DFT results

When a surface W atom (bonded to H and 10 W; level with the adsorbate-free surface's top heavy atom) beside intact adsorbed SiMe3(NHSiMe3) on adsorbate-free W(110) (adsorbed at a surface density of 0.88 × 10¹⁴ per cm²) is calculated with r2SCAN+rVV10 (remark: at best metastable, as a reacted form is lower), the tungsten–hydrogen bond length is 2.17 Å, the shortest W-W bond distance is 2.70 Å and the longest W–W bond length is 3.17 Å.